Simulation summary

ordered MgAgGaSe1.5S1.5 in P1 / optPBE-vdW / volume: 24.5 A^3/atom